{"formula": "fcc Au", "case": "-2% (001) biaxial strain", "xc": "PW91", "resistivity–mean free path product in the basal plane [10⁻¹⁶ Ω m²]": 8.676, "ρλ along the c-axis [10⁻¹⁶ Ω m²]": 8.474, "mean in-plane stress (negative in compression) [GPa]": -1.833}
{"formula": "NbGe3", "sg": "I4/mmm", "case": "on the lattice of NbGa3", "xc": "DFT (PBEsol)", "resistivity–mean free path product in the basal plane [10⁻¹⁶ Ω m²]": 7.634, "ρλ along the c-axis [10⁻¹⁶ Ω m²]": 7.011}